We ran r2SCAN+rVV10 shifted to the HSE06 gap on tetragonal FrLiMnS₂ (I-4m2) and found that its n_o(589 nm) is 2.20 and its refractive index along the c axis at 589 nm is 2.08. We ran r2SCAN+rVV10 on rhombohedral Zn₃Al₂Te₆ (R3) and found that its volume is 29.8 Å^3/atom. We ran r2SCAN+rVV10 on rhombohedral K₃Er₃ZrS₈ (R-3m) and found that its E_f is -2.13 eV atom⁻¹. When monoclinic RbPuO₃Cl (P2₁/m) is calculated with r2SCAN+U, the magnitude of m_s(Pu) with SOC is 1.53 μB and the total spin moment M_spin with spin–orbit coupling (SOC) is 1.85 μB per formula unit.